Computed values

ωB97X-D3(BJ) gives gaseous Si(O)Me⁻ (singlet, anion of: methyloxosilicon) a Si-O distance of 1.564 Å, a Si-C distance of 1.968 Å and a C-Si-O angle of 107 degrees.

ωB97X-D3(BJ) gives the gas-phase reaction Si(CH3)3(OCH3) + HOSiH2OSiH2OH → Si(CH3)3(OSiH2OSiH2OH) + CH3OH (second reactant: a molecular model of a pair of neighbouring silanols; surface modeled: silica) a Si-O distance (reacting bond in the first reactant) of 1.66 Å, a Si-O Mayer bond order (reacting bond in the first reactant) of 1.12, a Hirshfeld charge on the Si in the first reactant of 0.43 e, a H-O distance (reacting bond in the second reactant) of 0.97 Å and a H-O Mayer bond order (reacting bond in the second reactant) of 0.93.

B3LYP-D4/C-PCM gives the SiO2 cluster model SiF3-OSiH3 at the first transition state of its H3PO4-facilitated Si–O hydrolysis in water (3 further explicit waters, etchant at 1 mol/L, associative path; at this point: Si-O forms) a Si-O distance (bond to the leaving group) of 1.592 Å, a magnitude of the imaginary frequency of 141 cm-1, a Si-O distance (forming bond) of 2.256 Å and an angle between the forming bond and the bond to the leaving group of 87 degrees.

B3LYP-D4/C-PCM predicts that the intermediate in the aqueous cleavage of the Si-O bond of Si(CH2NH2)(OH)2-OSiH3 (a cluster model of a low-k film or a silane's monolayer) by OH⁻ (3 further explicit waters, etchant at 1 mol/L, associative path; at this point: adduct) has a Si-O distance (bond to the leaving group) of 1.783 Å.

B3LYP-D4/C-PCM predicts that the second transition state in the aqueous cleavage of the Si-O bond of Si(OH)3-OSiH3 (a cluster model of SiO2) by F⁻ (1 further explicit water, etchant at 1 mol/L, associative path; at this point: Si-O breaks) has a Si-O distance (bond to the leaving group) of 2.434 Å and a magnitude of the imaginary frequency of 99 cm-1.

B3LYP-D4/C-PCM predicts that the second intermediate in the aqueous cleavage of the Si-O bond of SiF2-O in the ring SiF2O(SiH2O)4 (a cluster model of SiO2) by water (helped by H3PO4) (3 further explicit waters, etchant at 1 mol/L, associative path; at this point: adduct) has a Si-O distance (bond to the leaving group) of 1.895 Å.

B3LYP-D4/C-PCM gives the first transition state in the aqueous cleavage of the Si-O bond of Si(CH3)(OH)2-OSiH3 (a cluster model of a low-k organosilicate) by water (helped by ethylenediamine) (3 further explicit waters, etchant at 1 mol/L, associative path; at this point: Si-O forms and 2 H transfers) a Si-O distance (bond to the leaving group) of 1.725 Å, a magnitude of the imaginary frequency of 700 cm-1, a Si-O distance (forming bond) of 2.053 Å and an angle between the forming bond and the bond to the leaving group of 174 degrees.

B3LYP-D4/C-PCM gives the third transition state in the aqueous cleavage of the Si-O bond of Si(OSi(OH)3)F2-OSi(OH)3 (a cluster model of SiO2) by F⁻ (3 further explicit waters, etchant at 1 mol/L, associative path; at this point: 2 H transfers) a Si-O distance (bond to the leaving group) of 1.800 Å and a magnitude of the imaginary frequency of 641 cm-1.

B3LYP-D4/C-PCM predicts that the fifth transition state in the aqueous cleavage of the Si-O bond of SiF3-OSiH3 (a cluster model of SiO2) by NH2O⁻ (3 further explicit waters, etchant at 1 mol/L, associative path; at this point: Si-O breaks and H transfer) has a Si-O distance (bond to the leaving group) of 2.437 Å and a magnitude of the imaginary frequency of 142 cm-1.

B3LYP-D4/C-PCM predicts that the first transition state in the aqueous cleavage of the Si-O bond of SiF3-OB(OH)2 (a cluster model of borosilicate glass) by water (3 further explicit waters, in pure water, associative path; at this point: Si-O forms) has a Si-O distance (bond to the leaving group) of 1.591 Å, a magnitude of the imaginary frequency of 79 cm-1, a Si-O distance (forming bond) of 2.483 Å and an angle between the forming bond and the bond to the leaving group of 82 degrees.

B3LYP-D4/C-PCM predicts that TS1 (Si(OH)3-OSi(OH)F2 + HF, Si–O cleavage, SiO2 cluster model, aq.) (3 further explicit waters, etchant at 1 mol/L, associative path; at this point: Si-F forms and 2 H transfers) has a Si-O distance (bond to the leaving group) of 1.675 Å, a magnitude of the imaginary frequency of 167 cm-1, a Si-F distance (forming bond) of 2.213 Å and an angle between the forming bond and the bond to the leaving group of 179 degrees.

B3LYP-D4/C-PCM predicts that the second transition state in the aqueous cleavage of the Si-O bond of Si(OH)3-OSiH3 (a cluster model of SiO2) by two HF (3 further explicit waters, etchant at 1 mol/L, its parts already together, associative path; at this point: 3 H transfers) has a Si-O distance (bond to the leaving group) of 1.857 Å and a magnitude of the imaginary frequency of 521 cm-1.